First-principles data

compound	case	method	remark	mean adsorption energy per O atom (O taken from gaseous H2O minus H2, negative if exothermic) [eV]
layer of chemisorbed atomic oxygen on stepped Ru(10-15)	4.9 oxygen atoms per square nanometer	BEEF-vdW on rescaled rev-vdW-DF2 geometries	the same calculation in rev-vdW-DF2 missed its lab check on pure metals	-0.38
atomic O overlayer on Ti5Si3(0001) with mixed Si/Ti termination	4.2 oxygen atoms per square nanometer	r²SCAN+rVV10 on rescaled rev-vdW-DF2 geometries	the same calculation in rev-vdW-DF2 missed its lab check on pure metals; the slab may have a lower magnetic state	-2.28